{"compound": "tetragonal ZnZrN2", "space_group": "I41/amd", "method": "r2SCAN", "bulk modulus [GPa]": 179}
{"compound": "triclinic K3Mn5Al3SbO18", "space_group": "P1", "method": "r2SCAN+rVV10", "bulk modulus [GPa]": 72}
{"compound": "tetragonal ThFeC", "space_group": "P42/mmc", "method": "r2SCAN", "bulk modulus [GPa]": 134}
{"compound": "Sr7Ni2Pd15", "space_group": "P-3m1", "method": "r2SCAN", "bulk modulus [GPa]": 94}
{"compound": "MnHfO3", "space_group": "R3c", "method": "r2SCAN+U", "bulk modulus [GPa]": 186}
{"compound": "tetragonal FeIr8", "space_group": "I4/mmm", "method": "r2SCAN", "bulk modulus [GPa]": 343}
{"compound": "orthorhombic LiCdBi", "space_group": "Pnma", "method": "r2SCAN+rVV10", "bulk modulus [GPa]": 30}
{"compound": "orthorhombic LiNiRuO4", "space_group": "Imma", "method": "r2SCAN+U", "bulk modulus [GPa]": 111}
{"compound": "Li3Be2(PO4)F4", "space_group": "P-4", "method": "r2SCAN", "bulk modulus [GPa]": 61}
{"compound": "tetragonal Fe2NiPt", "space_group": "P4/mmm", "method": "r2SCAN", "bulk modulus [GPa]": 202}
{"compound": "rhombohedral Co8Ni5", "space_group": "R-3m", "method": "r2SCAN", "bulk modulus [GPa]": 212}
{"compound": "orthorhombic LuFe", "space_group": "Cmcm", "method": "r2SCAN", "bulk modulus [GPa]": 67}
{"compound": "triclinic LiFe(SO4)F (lithium iron fluorosulphate)", "space_group": "P-1", "method": "r2SCAN+U", "bulk modulus [GPa]": 78}
{"compound": "orthorhombic LiCu5Al6Te12", "space_group": "P2221", "method": "r2SCAN", "bulk modulus [GPa]": 51}
{"compound": "rhombohedral MgGe(BO3)2", "space_group": "R-3", "method": "r2SCAN", "bulk modulus [GPa]": 168}
{"compound": "cubic Be6P3N", "space_group": "Ia-3", "method": "r2SCAN", "bulk modulus [GPa]": 111}
{"compound": "orthorhombic MnRu2", "space_group": "Cmcm", "method": "r2SCAN", "bulk modulus [GPa]": 218}
{"compound": "monoclinic TlIn3S5", "space_group": "C2/m", "method": "r2SCAN", "bulk modulus [GPa]": 38}
{"compound": "1T-HfTe2", "space_group": "P-3m1", "method": "r2SCAN+D4", "bulk modulus [GPa]": 24}
{"compound": "tetragonal Li2BeO2", "space_group": "P42/nmc", "method": "r2SCAN", "bulk modulus [GPa]": 117}
{"compound": "hexagonal Ca2CuZnGeAs", "space_group": "P-6m2", "method": "r2SCAN", "bulk modulus [GPa]": 63}
{"compound": "rhombohedral PbPuTe2", "space_group": "R-3m", "method": "r2SCAN+rVV10", "bulk modulus [GPa]": 44}
{"compound": "monoclinic NiFe2O4 (NFO)", "space_group": "C2/m", "method": "r2SCAN+U", "bulk modulus [GPa]": 191, "experiment": "NiFe2O4 (Fd-3m): bulk modulus = 187.7 GPa (polycrystal, 298 K, adiabatic)"}
{"compound": "OsSbTe", "space_group": "Pbca", "method": "r2SCAN+rVV10", "bulk modulus [GPa]": 132}
{"compound": "orthorhombic KNaPdTe2", "space_group": "Cmc21", "method": "r2SCAN+rVV10", "bulk modulus [GPa]": 28}
{"compound": "monoclinic Ca3LaZrNb3O12", "space_group": "Pc", "method": "r2SCAN", "bulk modulus [GPa]": 170}
{"compound": "LiBeP", "space_group": "P63/mmc", "method": "r2SCAN", "bulk modulus [GPa]": 59}
{"compound": "rhombohedral Li2Bi4Se7", "space_group": "R-3m", "method": "r2SCAN+D4", "bulk modulus [GPa]": 29}
{"compound": "monoclinic NaCr5C9Se8", "space_group": "C2/m", "method": "LDA", "bulk modulus [GPa]": 53}
{"compound": "LiSr3OsO6", "space_group": "R-3c", "method": "r2SCAN", "bulk modulus [GPa]": 106}
{"compound": "orthorhombic CeFe2BeB5", "space_group": "Imm2", "method": "r2SCAN", "bulk modulus [GPa]": 190}
{"compound": "trigonal Li2Fe2Ru2O9", "space_group": "P-3c1", "method": "r2SCAN", "bulk modulus [GPa]": 165}